Simulation summary

We ran r2SCAN meta-GGA on the 193Ir Mössbauer spectrum of Rh3IrPt2 in P4/mmm and found that its Ir quadrupole splitting is -0.19 mm/s, its main component V_zz of the EFG tensor at Ir is -1.25 ×10²¹ V/m² and its (V_xx − V_yy)/V_zz at the Ir site is 0.00.
When the 197Au Mössbauer spectrum of Y5RhAu2 in Pbam is calculated with r2SCAN meta-GGA, the Au quadrupole splitting is -3.01 mm/s, the main component V_zz of the EFG tensor at Au is -27.6 ×10²¹ V/m² and the (V_xx − V_yy)/V_zz at the Au site is 0.43.
When 193Ir Mössbauer spectroscopy of lanthanum rhodium iridium nitride La6Rh2IrN in R3 is calculated with r2SCAN meta-GGA, the Ir quadrupole splitting is -1.62 mm/s, the main component V_zz of the EFG tensor at Ir is -10.5 ×10²¹ V/m² and the (V_xx − V_yy)/V_zz at the Ir site is 0.00.
When 193Ir Mössbauer spectroscopy of intermetallic Mg8RuIr2 in Immm is calculated with r2SCAN meta-GGA, the Ir quadrupole splitting is -2.64 mm/s, the main component V_zz of the EFG tensor at Ir is -16.7 ×10²¹ V/m² and the (V_xx − V_yy)/V_zz at the Ir site is 0.38.
When 193Ir Mössbauer spectroscopy of intermetallic Co2Ni5Ir in Immm is calculated with r2SCAN meta-GGA, the Ir quadrupole splitting is 1.84 mm/s, the main component V_zz of the EFG tensor at Ir is 10.4 ×10²¹ V/m² and the (V_xx − V_yy)/V_zz at the Ir site is 0.99.
We ran r2SCAN meta-GGA on 193Ir Mössbauer spectroscopy of bismuth indium iridium oxide BiInIrO6 in P-31c and found that its Ir quadrupole splitting is 0.78 mm/s, its main component V_zz of the EFG tensor at Ir is 4.96 ×10²¹ V/m² and its (V_xx − V_yy)/V_zz at the Ir site is 0.32.
When 193Ir Mössbauer spectroscopy of intermetallic YIrGa2 in Cmcm is calculated with r2SCAN meta-GGA, the Ir quadrupole splitting is 1.92 mm/s, the main component V_zz of the EFG tensor at Ir is 11.6 ×10²¹ V/m² and the (V_xx − V_yy)/V_zz at the Ir site is 0.68.
When 193Ir Mössbauer spectroscopy of intermetallic Ca2IrIn3 in P6_3/mmc is calculated with r2SCAN meta-GGA, the Ir quadrupole splitting is -0.61 mm/s, the main component V_zz of the EFG tensor at Ir is -3.94 ×10²¹ V/m² and the (V_xx − V_yy)/V_zz at the Ir site is 0.00.